Na2SeS (P6_3mc), -1.6% biaxial strain parallel to (10-10); r²SCAN; volume 22.9 Å³/atom
Y2PbSi (Amm2), at the lattice parameters of Y2SiGe; r²SCAN; bulk modulus 129 GPa